crystal & space group & system & functional & remark & result \\
\hline
Hf1 O4 Zr1 & No. 7 & substitutional antimony impurity at the hafnium site (Sb_Hf), net spin moment: 1 μB for charge 0, 0 μB for charge -1 & HSE06 & one charge is never the lowest (negative U); the host also self-traps holes; such energies were too low in their lab check & vertical emission energy if radiative (hole capture at charge -1) 1.77 eV; vertical photoionization energy (hole release from charge 0) 4.09 eV \\
β-Si3N4 & P63/m & C on Si's site next to Hf on Si's site, net spin 1 μB at charge +1 and 0 μB at charge 0, in a metastable form at charge +1 & DD-r²SCAN & such values missed their lab check & vertical emission energy if radiative (electron capture at charge +1) 5.16 eV; vertical photoionization energy (hole release from charge +1) 1.79 eV \\
wurtzite BeO & P63mc & interstitial H, net spin 1 μB at charge 0 and 0 μB at charge -1 & DD-r²SCAN & one charge is never the lowest (negative U); such values missed their lab check & vertical emission energy if radiative (electron capture at charge 0) 3.01 eV; vertical photoionization energy (electron release from charge -1) 8.40 eV; vertical emission energy if radiative (hole capture at charge -1) 3.32 eV; vertical photoionization energy (hole release from charge 0) 8.70 eV \\
c-Si & - & complex of a silicon interstitial and substitutional arsenic (Si_i–As_Si), net spin moment: 0 μB for charge +1, 1 μB for charge 0 & r²SCAN & it has rearranged away from the named sites; such energies were too low in their lab check & vertical emission energy if radiative (electron capture at charge +1) 0.36 eV; vertical photoionization energy (hole release from charge +1) 0.41 eV \\
N2 O1 Si2 & No. 36 & oxygen on the nitrogen site (O_N), net magnetization 1 μB (q = 0), 0 μB (q = -1), metastable geometry for q = -1 & HSE06 & one charge is never the lowest (negative U); such energies were too low in their lab check & vertical emission energy if radiative (electron capture at charge 0) 0.64 eV; vertical photoionization energy (electron release from charge -1) 3.61 eV; vertical emission energy if radiative (hole capture at charge -1) 2.99 eV; vertical photoionization energy (hole release from charge 0) 5.96 eV \\
monoclinic ZrO2 & P21/c & C on O's site, on the O site with 3 Zr neighbours at a mean 2.09 Å, net spin 2 μB at charge +2 and 1 μB at charge +1, in a metastable form at charge +2 & r²SCAN & one charge is never the lowest (negative U); such energies were too low in their lab check & vertical emission energy if radiative (electron capture at charge +2) 1.28 eV; vertical photoionization energy (electron release from charge +1) 3.10 eV \\
Mg1 O1 & No. 225 & substitutional osmium impurity at the magnesium site (Os_Mg), net spin moment: 2 μB for charge +2, 1 μB for charge +1 & r²SCAN & such energies were too low in their lab check & vertical emission energy if radiative (electron capture at charge +2) 2.74 eV; vertical photoionization energy (electron release from charge +1) 4.97 eV; vertical emission energy if radiative (hole capture at charge +1) 0.72 eV; vertical photoionization energy (hole release from charge +2) 2.95 eV \\
4H-SiC & No. 186 & complex of hydrogen at an interstitial site and silicon on the carbon site (H_i–Si_C), C k-site, spin moment 1 μB at q = 0, 0 μB at q = -1, not the ground-state structure at q = 0 but a metastable one & HSE06 & one charge is never the lowest (negative U); such energies were too low in their lab check & vertical emission energy if radiative (electron capture at charge 0) 1.31 eV; vertical photoionization energy (electron release from charge -1) 1.97 eV; vertical emission energy if radiative (hole capture at charge -1) 1.17 eV; vertical photoionization energy (hole release from charge 0) 1.83 eV \\
monoclinic HfO2 & P21/c & W on Hf's site next to a vacancy of O, on the O site with 3 Hf neighbours at a mean 2.08 Å, net spin 1 μB at charge +3 and 2 μB at charge +2 & HISS & the spin is unsure; the pair isn't bound at some charges; the host also self-traps holes; such values missed their lab check & vertical emission energy if radiative (hole capture at charge +2) 2.16 eV; vertical photoionization energy (hole release from charge +3) 4.46 eV \\
bixbyite In2O3 & No. 206 & substitutional tellurium impurity at the oxygen site (Te_O), net spin moment: 0 μB for charge +4, 1 μB for charge +3 & HISS & it has rearranged away from the named sites; one charge is never the lowest (negative U); the host also self-traps holes; such values missed their lab check & vertical emission energy if radiative (hole capture at charge +3) 1.19 eV \\
beta-Ga2O3 & No. 12 & complex of an oxygen vacancy and a substitutional nitrogen impurity at the oxygen site (V_O–N_O), at O sites with 3 Ga neighbors (average 1.91 Å) and 4 Ga neighbors (average 2.01 Å), spin moment 0 μB in the +1 charge state and 1 μB in the 0 charge state, with the +1 charge state in a metastable structure & HSE06 & one charge is never the lowest (negative U); the host also self-traps holes; such energies were too low in their lab check & vertical emission energy if radiative (hole capture at charge 0) 1.65 eV \\
C & Fd-3m & Mg on C's site next to interstitial H, net spin 1 μB at charge 0 and 0 μB at charge -1 & r²SCAN & such energies were too low in their lab check & vertical emission energy if radiative (electron capture at charge 0) 2.60 eV; vertical photoionization energy (electron release from charge -1) 2.79 eV; vertical emission energy if radiative (hole capture at charge -1) 1.57 eV; vertical photoionization energy (hole release from charge 0) 1.75 eV \\
sapphire (Al2O3) & - & substitutional tantalum impurity at the aluminum site (Ta_Al), net spin moment: 2 μB for charge 0, 3 μB for charge -1 & r²SCAN & such energies were too low in their lab check & vertical emission energy if radiative (electron capture at charge 0) 0.14 eV; vertical photoionization energy (electron release from charge -1) 2.27 eV; vertical emission energy if radiative (hole capture at charge -1) 4.88 eV; vertical photoionization energy (hole release from charge 0) 7.01 eV \\
α-quartz SiO2 & - & complex of potassium at an interstitial site and a substitutional carbon impurity at the oxygen site (K_i–C_O), net magnetization 2 μB (q = +1), 1 μB (q = 0), metastable geometry for q = 0 & HISS & such values missed their lab check & vertical emission energy if radiative (electron capture at charge +1) 2.78 eV; vertical photoionization energy (electron release from charge 0) 5.31 eV; vertical emission energy if radiative (hole capture at charge 0) 3.66 eV; vertical photoionization energy (hole release from charge +1) 6.20 eV \\
zinc-blende ZnS & No. 216 & substitutional phosphorus impurity at the sulfur site (P_S), net spin moment: 0 μB for charge +3, 1 μB for charge +2 & HSE06 & it has rearranged away from the named sites; one charge is never the lowest (negative U); such energies were too low in their lab check & vertical emission energy if radiative (electron capture at charge +3) 1.01 eV; vertical photoionization energy (hole release from charge +3) 2.36 eV \\
zinc-blende GaAs & F-43m & Ag on Ga's site, net spin 2 μB at charge 0 and 1 μB at charge -1 & r²SCAN & such energies were too low in their lab check & vertical emission energy if radiative (electron capture at charge 0) 0.65 eV; vertical photoionization energy (electron release from charge -1) 0.79 eV; vertical emission energy if radiative (hole capture at charge -1) 0.17 eV; vertical photoionization energy (hole release from charge 0) 0.30 eV \\
hexagonal La2O3 & P-3m1 & interstitial O, net spin 1 μB at charge -1 and 0 μB at charge -2 & r²SCAN & one charge is never the lowest (negative U); such energies were too low in their lab check & vertical emission energy if radiative (electron capture at charge -1) 2.03 eV \\
anatase TiO2 & No. 141 & substitutional copper impurity at the titanium site (Cu_Ti), net spin moment: 5 μB for charge +2, 4 μB for charge +1 & HSE06 & the same atoms are lower as another defect; such energies were too low in their lab check & vertical emission energy if radiative (electron capture at charge +2) 1.94 eV \\
wurtzite GaN & P63mc & Ca on Ga's site next to P on N's site, net spin 0 μB at charge +3 and 1 μB at charge +2, in a metastable form at charge +3 & HSE06 & it has rearranged away from the named sites; one charge is never the lowest (negative U); the same atoms are lower as another defect; such energies were too low in their lab check & vertical emission energy if radiative (electron capture at charge +3) 2.48 eV; vertical photoionization energy (hole release from charge +3) 0.73 eV \\
cubic Sc2O3 & - & substitutional nitrogen impurity at the oxygen site (N_O), net spin moment: 2 μB for charge +3, 1 μB for charge +2 & HISS & one charge is never the lowest (negative U); such values missed their lab check & vertical emission energy if radiative (electron capture at charge +3) 3.52 eV; vertical photoionization energy (electron release from charge +2) 6.50 eV; vertical emission energy if radiative (hole capture at charge +2) 0.16 eV; vertical photoionization energy (hole release from charge +3) 3.13 eV \\
diamond-cubic Ge & No. 227 & complex of substitutional carbon and substitutional arsenic (C_Ge–As_Ge), net spin moment: 1 μB for charge 0, 0 μB for charge -1 & HSE06 & the pair isn't bound at some charges; such energies were too low in their lab check & vertical emission energy if radiative (electron capture at charge 0) 0.07 eV; vertical photoionization energy (electron release from charge -1) 0.33 eV; vertical emission energy if radiative (hole capture at charge -1) 0.46 eV; vertical photoionization energy (hole release from charge 0) 0.72 eV \\
cubic Y2O3 & - & substitutional copper impurity at the yttrium site (Cu_Y), Y site with 6 O ligands, mean bond length 2.28 Å, net spin moment 1 μB when the charge is +1 and 2 μB when it is 0, metastable geometry at charge 0 & DD-r²SCAN & the host also self-traps holes; such values missed their lab check & vertical emission energy if radiative (hole capture at charge 0) 0.33 eV; vertical photoionization energy (hole release from charge +1) 2.84 eV \\
ceria (CeO2) & Fm-3m & Sc on Ce's site, net spin 3 μB at charge +2 and 2 μB at charge +1 & DD-r²SCAN & the same atoms are lower as another defect; such values missed their lab check & vertical emission energy if radiative (electron capture at charge +2) 1.55 eV; vertical photoionization energy (hole release from charge +2) 2.05 eV \\
zircon-type HfSiO4 & - & substitutional scandium impurity at the hafnium site (Sc_Hf), net spin moment: 1 μB for charge 0, 0 μB for charge -1 & r²SCAN & the same atoms are lower as another defect; depends on the cell's size; such energies were too low in their lab check & vertical emission energy if radiative (electron capture at charge 0) 5.58 eV; vertical photoionization energy (hole release from charge 0) 0.42 eV \\
wurtzite AlN & No. 186 & complex of a nitrogen vacancy and an aluminum vacancy (V_N–V_Al), net spin moment: 1 μB for charge -1, 0 μB for charge -2 & DD-r²SCAN & such values missed their lab check & vertical emission energy if radiative (electron capture at charge -1) 2.26 eV; vertical photoionization energy (electron release from charge -2) 4.52 eV; vertical emission energy if radiative (hole capture at charge -2) 2.13 eV; vertical photoionization energy (hole release from charge -1) 4.39 eV \\
zinc-blende ZnSe & - & substitutional gold impurity at the zinc site (Au_Zn), net spin moment: 1 μB for charge 0, 0 μB for charge -1 & DD-r²SCAN & such values missed their lab check & vertical emission energy if radiative (electron capture at charge 0) 1.71 eV; vertical photoionization energy (electron release from charge -1) 2.15 eV; vertical emission energy if radiative (hole capture at charge -1) 0.66 eV; vertical photoionization energy (hole release from charge 0) 1.10 eV \\
rhombohedral LaAlO3 & R-3c & Cu on Al's site, net spin 0 μB at charge +2 and 1 μB at charge +1 & HISS & the spin is unsure; a lower electronic state was found; such values missed their lab check & vertical emission energy if radiative (electron capture at charge +2) 4.83 eV; vertical photoionization energy (hole release from charge +2) 1.33 eV \\
rutile GeO2 & - & substitutional technetium impurity at the germanium site (Tc_Ge), net spin moment: 2 μB for charge +1, 3 μB for charge 0 & r²SCAN & such energies were too low in their lab check & vertical emission energy if radiative (electron capture at charge +1) 0.99 eV; vertical photoionization energy (electron release from charge 0) 2.50 eV; vertical photoionization energy (hole release from charge +1) 1.51 eV \\